Computed values

Within r2SCAN+rVV10, the reaction N2H4 → NHNH2* + H* (dissociative adsorption) on clean tungsten (110) surface (1.13 nm² supercell) is found to have a zero-point vibrational contribution to the activation energy out of the adsorbed precursor state of -0.18 eV, a difference in zero-point energy between the transition state and the separated reactants of -0.10 eV, a ZPE correction to the adsorption energy of the unreacted adsorbed state of 0.09 eV and a ZPE correction to the reaction energy, separated reactants → product of -0.06 eV. Within r2SCAN+rVV10, the etch step (*Si)2(*SiH)SiF + HF(g) + NH3(g) → (*Si)(*SiH)SiF2 + *SiH + NH3(g) (HF breaking the Si-Si back bond, with NH3 as the proton's relay) on (2×1)-reconstructed Si(100) carrying one H on every dimer atom (1.18 nm² supercell) is found to have a ZPE correction to E_a (from the adsorbed state) of -0.09 eV, a ΔZPE‡ (separated reactants → TS) of 0.06 eV, a ΔZPE of co-adsorption of both reactants, pre-reaction of 0.15 eV and a zero-point energy correction to the reaction energy, from separated reactants to separated products of 0.02 eV. Within r2SCAN+rVV10, the reaction GaCl3(g) → GaCl2* + Cl* (dissociative adsorption; GaCl2 goes to the N atom and Cl to the Al atom) at two bonded surface atoms (bare Al and bare N) on clean (10-10) surface of AlN (1.23 nm² supercell) (remark: the saddle covers only a later part of the step; the saddle may be that of another motion) is found to have a zero-point vibrational contribution to the activation energy out of the adsorbed precursor state of 0.00 eV and a difference in zero-point energy between the transition state and the separated reactants of 0.03 eV. Within r2SCAN+rVV10, the reaction O-H* + SiMe3(NC4H8) → O-SiMe3* + pyrrolidine (first ligand exchange) on OH-terminated amorphous SiO2 (4.1 OH/nm²) (1.45 nm² supercell) (remark: one patch of a glass that a learned potential made; the saddle covers only part of the step) is found to have a zero-point correction to the activation barrier (from an intermediate) of 0.03 eV and a difference in zero-point energy between the transition state and the separated reactants of 0.04 eV. The reaction HfCl4 → HfCl3* + Cl* (dissociative adsorption) on clean (-111) facet of monoclinic HfO2 (1.31 nm² supercell) was studied in r2SCAN+rVV10, where its zero-point vibrational contribution to the activation energy out of the adsorbed precursor state equals 0.00 eV, its difference in zero-point energy between the transition state and the separated reactants equals 0.03 eV, its ZPE correction to the adsorption energy of the unreacted adsorbed state equals 0.03 eV and its ZPE correction to the reaction energy, separated reactants → product equals 0.04 eV. The reaction Al(CH3)3(g) + NH2* → NH(Al(CH3)2)* + CH4(g) (exchange with a surface group; the two bonds swap partners) at a surface Ga atom on GaN (10-10) surface, otherwise clean (co-adsorbed H on an adjacent N, slab supercell with 1.32 nm² surface area per side) was studied in r2SCAN+rVV10, where its zero-point vibrational contribution to the activation energy out of the adsorbed precursor state equals -0.17 eV, its difference in zero-point energy between the transition state and the separated reactants equals -0.03 eV, its ZPE correction to the adsorption energy of the unreacted adsorbed state equals 0.14 eV and its zero-point energy correction to the reaction energy from the separated reactants to the separated products equals 0.02 eV. The etch step (*Ge)2(*GeBr)GeBr → the surface without it + GeBr2(g) (GeBr2 leaving, with its neighbour's Br; once the site has reacted with 1 Br2) on p(2×2) asymmetric-dimer reconstruction of bare Ge(100) (1.28 nm² supercell) was studied in r2SCAN+rVV10 (remark: the saddle covers only part of the step), where its ΔZPE of the barrier equals -0.02 eV. The reaction O-H* + O-AlEt2* → (O)2AlEt* + C2H6 (later ligand exchange; following O-H* + AlEt3 → O-AlEt2* + C2H6; the grafted Al is bonded to one O and one OH of the surface) on hydroxylated alpha-Al2O3 (0001) surface with 15.3 bridging OH groups per square nanometre (1.37 nm² supercell) was studied in r2SCAN+rVV10, where its ZPE correction to the barrier equals -0.12 eV and its zero-point vibrational contribution to the energy of reaction to the separated products equals -0.03 eV. Within r2SCAN+rVV10, the reaction PH3(g) + Cl* → PH2* + HCl(g) (exchange with a surface group; the two bonds swap partners) at a surface Ge atom next to Ge on Cl-terminated Si(001)-(2×1) (2.36 nm² supercell) is found to have a zero-point vibrational contribution to the activation energy out of the adsorbed precursor state of -0.06 eV, a difference in zero-point energy between the transition state and the separated reactants of -0.03 eV, a ZPE correction to the adsorption energy of the unreacted adsorbed state of 0.03 eV and a zero-point energy correction to the reaction energy from the separated reactants to the separated products of -0.01 eV. Within r2SCAN+rVV10, the etch step (*N)2(*NH)Si(NH2) + HF(g) + NH3(g) → (*N)(*NH)SiF(NH2) + *NH + NH3(g) (HF breaking the Si-N back bond (to *N), with NH3 as the proton's relay) on β-Si3N4(0001) with 6.0 NH2 and 6.0 NH per nm² (1.50 nm² cell) is found to have a ZPE correction to E_a (from the adsorbed state) of 0.03 eV, a ΔZPE‡ (separated reactants → TS) of 0.21 eV and a ΔZPE of co-adsorption of both reactants, pre-reaction of 0.18 eV. The etch step (*C)3SiH + HF(g) + H2O(g) → (*C)3SiF + H2(g) + H2O(g) (HF replacing H, with H2O as the proton's relay) on (0001) face of 4H-SiC with one hydrogen atom bonded to every surface silicon atom (cell area 0.98 nm²) was studied in r2SCAN+rVV10 (remark: on the hexagonally stacked one of this polytype's two terraces), where its barrier ZPE correction (referenced to the adsorbed initial state) equals -0.01 eV, its zero-point correction to the barrier measured from the separated reactants equals 0.13 eV, its zero-point correction ΔE_ZPE to the adsorption energy of the co-adsorbed reactant pair equals 0.13 eV and its zero-point energy correction to the reaction energy from separated reactants to separated products equals -0.13 eV.